DFT results

When an O atom (bonded to 2 In, 1 Ga and 1 Zn at 1.86 to 2.41 Å) in a-In–Ga–Zn–O with cation ratio In:Ga:Zn = 5:1:3 (quenched structure 4, no defects) is calculated with r2SCAN with semicore states (remark: such values missed their lab check; a learned potential made the glass), the electric quadrupole coupling constant C_Q of the O-17 nucleus is -3.71 MHz. We ran DFT (r2SCAN) on an O atom (bonded to 1 In and 2 Ga; 3.57 Å from the defect) at interstitial H (charge +1; as a hydroxyl; nearest metals Zn at 2.4 Å, Zn at 2.6 Å, In at 2.7 Å, In at 2.7 Å and In at 2.8 Å) in a-In–Ga–Zn–O with cation ratio In:Ga:Zn = 2:2:1 (remark: such values missed their lab check; a learned potential made the glass) and found that its electric quadrupole coupling constant C_Q of the O-17 nucleus is 5.43 MHz and its electric-field-gradient (EFG) asymmetry η is 0.29. We ran HSE06 on r2SCAN geometries on an O atom (bonded to 3 In and 1 Zn; 2.98 Å from the defect) at an O vacancy holding two H (charge +2; as one H on metal and a hydroxyl; the missing O was bonded to 1 In, 1 Ga and 1 Zn; nearest metals Ga at 1.8 Å, In at 2.4 Å, Zn at 2.5 Å, Zn at 3.0 Å and Ga at 3.6 Å) in a-InGaZnO4 (remark: such values missed their lab check; a learned potential made the glass) and found that its electric quadrupole coupling constant C_Q of the O-17 nucleus is -3.58 MHz. When an O atom (bonded to 2 In and 1 Ga; 3.45 Å from the defect) at an O vacancy (charge +2; the missing O was bonded to 3 In; nearest metals In at 2.3 Å, In at 2.5 Å, In at 2.7 Å, Ga at 3.3 Å and Ga at 3.9 Å) in a-In–Ga–Zn–O with cation ratio In:Ga:Zn = 1:2:1 is calculated with DFT (r2SCAN) (remark: such values missed their lab check; a learned potential made the glass), the electric quadrupole coupling constant C_Q of the O-17 nucleus is 5.62 MHz and the electric-field-gradient (EFG) asymmetry η is 0.20. When an O atom (bonded to 2 Ga and 1 Zn; 2.97 Å from the defect) at an O vacancy (charge 0; the missing O was bonded to 2 Ga and 1 Zn; nearest metals Zn at 1.6 Å, Ga at 1.6 Å, Ga at 2.7 Å, Zn at 3.7 Å and Ga at 3.7 Å) in amorphous GaZnO_x (Ga/Zn = 1/1) is calculated with HSE06 on r2SCAN geometries (remark: such values missed their lab check; a learned potential made the glass), the electric quadrupole coupling constant C_Q of the O-17 nucleus is 6.60 MHz. We ran LAK on r2SCAN geometries on an O atom (bonded to 3 In and 1 Zn; 2.99 Å from the defect) at interstitial H (charge +1; as a hydroxyl; nearest metals Zn at 2.3 Å, In at 2.6 Å, In at 2.7 Å, In at 2.8 Å and In at 2.8 Å) in amorphous InZnO_x (In/Zn = 2/1) (remark: such values missed their lab check; a learned potential made the glass) and found that its electric quadrupole coupling constant C_Q of the O-17 nucleus is 1.51 MHz. When an O atom (bonded to 1 In, 1 Ga and 2 Zn at 1.93 to 2.15 Å) in amorphous In-Ga-Zn oxide (In:Ga:Zn = 1:1:2) (defect-free, quenched sample 6) is calculated with HSE06 on r2SCAN geometries (remark: such values missed their lab check; a learned potential made the glass), the electric quadrupole coupling constant C_Q of the O-17 nucleus is -2.68 MHz. We ran DFT (r2SCAN) on an O atom (bonded to 2 In and 1 Ga; 2.73 Å from the defect) at an O vacancy (charge 0; the missing O was bonded to 3 In and 1 Ga; nearest metals In at 2.1 Å, In at 2.1 Å, Ga at 2.2 Å, In at 2.4 Å and In at 2.6 Å) in a-In–Ga–Zn–O with cation ratio In:Ga:Zn = 3:1:1 (remark: such values missed their lab check; a learned potential made the glass; it may ionize in a larger cell; the sign means little, as η is near 1) and found that its electric quadrupole coupling constant C_Q of the O-17 nucleus is -4.02 MHz and its electric-field-gradient (EFG) asymmetry η is 0.97. We ran HSE06 on r2SCAN geometries on an O atom (bonded to 3 In and 1 Zn; 2.67 Å from the defect) at an O vacancy (charge +2; the missing O was bonded to 1 In and 2 Zn; nearest metals Zn at 2.2 Å, Zn at 2.3 Å, In at 2.4 Å, Zn at 3.1 Å and In at 3.1 Å) in amorphous In-Ga-Zn oxide (In:Ga:Zn = 2:1:3) (remark: such values missed their lab check; a learned potential made the glass) and found that its electric quadrupole coupling constant C_Q of the O-17 nucleus is 4.69 MHz. We ran DFT (r2SCAN) on an O atom (bonded to 2 In and 1 Zn; 3.11 Å from the defect) at an O vacancy (charge +2; the missing O was bonded to 2 In and 2 Zn; nearest metals In at 2.0 Å, Zn at 2.4 Å, In at 2.7 Å, Zn at 2.8 Å and In at 3.4 Å) in a-In–Ga–Zn–O with cation ratio In:Ga:Zn = 4:1:1 (remark: such values missed their lab check; a learned potential made the glass; includes a lasting rearrangement of the glass) and found that its electric quadrupole coupling constant C_Q of the O-17 nucleus is 6.72 MHz and its electric-field-gradient (EFG) asymmetry η is 0.36. We ran HSE06 on r2SCAN geometries on an O atom (bonded to 1 Ga and 3 Zn at 1.87 to 2.25 Å) in a-In–Ga–Zn–O with cation ratio In:Ga:Zn = 1:3:6 (quenched structure 3, no defects) (remark: such values missed their lab check; a learned potential made the glass) and found that its electric quadrupole coupling constant C_Q of the O-17 nucleus is -4.57 MHz. We ran LAK on r2SCAN geometries on an O atom (bonded to 2 In and 1 Zn at 1.97 to 2.12 Å) in a-In–Ga–Zn–O with cation ratio In:Ga:Zn = 2:1:1 (quenched structure 1, no defects) (remark: such values missed their lab check; a learned potential made the glass) and found that its electric quadrupole coupling constant C_Q of the O-17 nucleus is 5.49 MHz. We ran LAK on r2SCAN geometries on an O atom (bonded to 3 Ga; 3.30 Å from the defect) at an O vacancy (charge 0; the missing O was bonded to 3 Ga; nearest metals Ga at 1.4 Å, Ga at 1.6 Å, Ga at 2.1 Å, Ga at 3.0 Å and Ga at 3.4 Å) in a-Ga2O3 (remark: such values missed their lab check; a learned potential made the glass) and found that its electric quadrupole coupling constant C_Q of the O-17 nucleus is 5.91 MHz. When an O atom (neighbours Ga at 1.81 Å (which has 4 O), In at 2.04 Å (5 O), In at 2.22 Å (6 O); 2.91 Å from the defect) at an O vacancy holding one H (charge -1; as H on metal; the missing O was bonded to 1 In and 2 Ga; nearest metals Ga at 1.8 Å, In at 2.0 Å, Ga at 2.7 Å, Ga at 3.0 Å and Ga at 3.5 Å) in amorphous InGaO_x (In/Ga = 3/1) is calculated with HSE06 on r2SCAN geometries (remark: such values missed their lab check; a learned potential made the glass; it may ionize in a larger cell; metals trap two of the electrons, and in HSE06 such forms are almost never as stable as charge +1), the electric quadrupole coupling constant C_Q of the O-17 nucleus is 5.49 MHz and the electric-field-gradient (EFG) asymmetry η is 0.10. We ran DFT (r2SCAN) on an O atom (bonded to 2 In, 1 Ga and 1 Zn; 3.38 Å from the defect) at interstitial H (charge -1; as a hydroxyl; nearest metals Zn at 2.5 Å, Ga at 2.5 Å, Ga at 2.6 Å, Ga at 2.8 Å and Ga at 3.2 Å) in amorphous In-Ga-Zn oxide (In:Ga:Zn = 2:3:1) (remark: such values missed their lab check; a learned potential made the glass; metals trap two of the electrons, and in HSE06 such forms are almost never as stable as charge +1) and found that its electric quadrupole coupling constant C_Q of the O-17 nucleus is -2.40 MHz and its electric-field-gradient (EFG) asymmetry η is 0.71. When an O atom (bonded to 3 Ga; 2.91 Å from the defect) at interstitial H (charge +1; as a hydroxyl; nearest metals Ga at 2.4 Å, Zn at 2.4 Å, Ga at 2.6 Å, Ga at 3.1 Å and Ga at 3.2 Å) in amorphous GaZnO_x (Ga/Zn = 5/1) is calculated with DFT (r2SCAN) (remark: such values missed their lab check; a learned potential made the glass), the electric quadrupole coupling constant C_Q of the O-17 nucleus is 5.85 MHz and the electric-field-gradient (EFG) asymmetry η is 0.20. We ran DFT (r2SCAN) on an O atom (bonded to 1 In and 3 Zn; 3.14 Å from the defect) at an O vacancy (charge 0; the missing O was bonded to 4 Zn; nearest metals Zn at 1.5 Å, Zn at 1.8 Å, Zn at 2.0 Å, Zn at 2.4 Å and Zn at 3.2 Å) in amorphous InZnO_x (In/Zn = 1/5) (remark: such values missed their lab check; a learned potential made the glass) and found that its electric quadrupole coupling constant C_Q of the O-17 nucleus is 0.99 MHz and its electric-field-gradient (EFG) asymmetry η is 0.73. When an O atom (bonded to 2 In and 1 Ga; 2.71 Å from the defect) at interstitial H (charge -1; as H on metal; nearest metals Ga at 1.6 Å, Ga at 2.5 Å, Ga at 2.5 Å, In at 2.9 Å and Ga at 3.2 Å) in amorphous In-Ga oxide (In:Ga = 1:1) is calculated with DFT (r2SCAN) (remark: such values missed their lab check; a learned potential made the glass; usually not the lowest form at this charge), the electric quadrupole coupling constant C_Q of the O-17 nucleus is 5.66 MHz and the electric-field-gradient (EFG) asymmetry η is 0.57. We ran HSE06 on r2SCAN geometries on an O atom (bonded to 4 In; 3.06 Å from the defect) at interstitial H (charge +1; as a hydroxyl; nearest metals In at 2.5 Å, In at 2.6 Å, In at 2.7 Å, In at 2.8 Å and In at 3.0 Å) in a-In2O3 (remark: such values missed their lab check; a learned potential made the glass) and found that its electric quadrupole coupling constant C_Q of the O-17 nucleus is 4.12 MHz. When an O atom (bonded to 1 In and 3 Ga; 3.28 Å from the defect) at interstitial H (charge -1; as H on metal; nearest metals In at 1.8 Å, In at 2.0 Å, In at 3.0 Å, Ga at 3.0 Å and Zn at 3.2 Å) in amorphous In-Ga-Zn oxide (In:Ga:Zn = 2:1:2) is calculated with LAK on r2SCAN geometries (remark: such values missed their lab check; a learned potential made the glass; usually not the lowest form at this charge), the electric quadrupole coupling constant C_Q of the O-17 nucleus is -1.85 MHz.